{"compound": "magnesium titanium nitride MgTiN2", "space_group": "R-3m, no. 166", "system": "at 1.5 GPa", "method": "HSE", "V/N [Å³/atom]": 9.6}